Ge3Hf5 (No. 193), hafnium-site niobium (NbHf) (8-fold site), 1 of 20 replaced by DFT (PBEsol) -> substitutional energy 0.02 eV
O6Sn2Ti (No. 136), oxygen-site chlorine (ClO) (site 2 of 2), 1 of 24 replaced by HSE06 hybrid DFT -> substitutional energy 3.82 eV
TaNi6Zn (P4/mmm), W substituting for Ta, 1 in 4 by MACE-MPA-0 (machine-learned potential) -> substitutional energy 1.10 eV
L10 MnPt, platinum-site vanadium, 1 of 16 replaced by r2SCAN meta-GGA (remark: doubtful: it includes the strain energy of another functional's geometry) -> substitutional energy 1.98 eV